trigonal Pt4S3Se5 in P3m1, Cl_S center (site 1 of 3), 1 in 9
functional: r²SCAN
density of states within about 0.4 eV of the Fermi energy: 0.240 states/eV per atom

Ta5Al2C3 in R-3m
functional: GGA-PBE
cell length a: 3.100 Å
cell parameter along the c axis: 49.87 Å

cubic BaO3Zr in Pm-3m, V_O^0 center, 35-atom cell, from the pure elements
functional: GGA-PBE
formation energy: 6.48 eV

hexagonal Ni5Y in P6/mmm, Fe_Ni center (6-fold site), 10% Fe
functional: GGA-PBEsol
density of states within about 0.4 eV of the Fermi energy: 1.127 states/eV per atom
spin polarization ratio near the Fermi energy: -35.50 %
M_tot per cell: 5.058 μ_B
largest on-site spin moment: 2.496 μ_B